Calculated properties

## cubic LuNiZnIn (#216)
GGA-PBEsol results
remark: doubtful
D(E) averaged from about 0.4 eV below to about 0.4 eV above E$_{F}$: 0.426 states/eV per atom

## orthorhombic AlCu(001) slab (#59), 15.5 Å thick layer
GGA-PBE results
average distance from each atom to its closest neighbor: 2.567 Å
film thickness measured between the outermost atomic centers: 14.18 Å
separation of the closest pair of atoms: 2.554 Å

## PbO-type FeTe, isolated sheet, 2-layer slab
PBE+D3(BJ) results
energy of cleavage: 0.62 J/m2

## Zr2TiSnS5Se3, sheet
GGA-PBEsol results
mixing enthalpy ΔH$_{mix}$ with respect to Zr$_{2}$Sn$_{2}$S$_{5}$Se$_{3}$ and Zr$_{2}$Ti$_{2}$S$_{5}$Se$_{3}$ in the same 2D structure: 12.86 meV per atom

## high quartz (SiO$_{2}$)
revPBE results
remark: doubtful: it includes the strain energy of another functional's geometry
ΔH$_{f}$: -2.53 eV atom⁻¹
observed: SiO2 (alpha, P3121): formation enthalpy -910.94 kJ/mol (298 K)

## TaCoW2 (F-43m)
r²SCAN results
remark: not the ground state
a: 6.263 Å

## monoclinic Ru$_{3}$IrO$_{8}$ (#12), $\mathrm{v_{O}}^{0}$ defect (site 3 of 3), supercell size: 24 atoms, reference: pure elements
GGA-PBEsol results
defect formation enthalpy ΔH$_{f}$: 3.88 eV

## orthorhombic TaMo$_{2}$(001) slab (#63), 9.0 Å thick layer
GGA-PBEsol results
remark: doubtful
D(E) averaged from about 0.2 eV below to about 0.2 eV above E$_{F}$: 0.767 states/eV per atom

## orthorhombic ScNb$_{3}$Re$_{2}$ (#44)
r²SCAN results
average volume per atom: 18.0 Å^3/atom

## SnPtS4 (P2/m)
HSE06@PBE results
calculated band gap E$_{g}$: 1.27 eV

## Ga$_{6}$Te$_{2}$SSe$_{3}$, isolated sheet
r²SCAN results
remark: doubtful: the cell and its end members may not have kept one structure
mixing enthalpy ΔH$_{mix}$ with respect to Ga$_{2}$TeSe and Ga$_{2}$SSe in the same 2D structure: -10.68 meV per atom

## tetragonal FeCoPt$_{6}$Ni$_{4}$ (#139)
MACE-MPA-0 (machine-learned potential) results
ΔH$_{f}$: -0.13 eV atom⁻¹

## InP, thin (110)-oriented layer, thickness ≈ 8 Å
RPBE+D3 results
ionization potential: 5.16 eV

## hexagonal Mn$_{3}$Sn(0001) slab (#194), 8.6 Å thick layer
r²SCAN results
remark: doubtful
work function: 4.14 eV

## anti-CdCl2-type Cs$_{2}$O(11-20) slab (#166), 18.6 Å thick layer
GGA-PBEsol results
surface energy: 0.21 J/m2

## orthorhombic ZnGeN$_{2}$(010) slab, 9.6 Å thick layer
MS2 results
ionization potential: 6.08 eV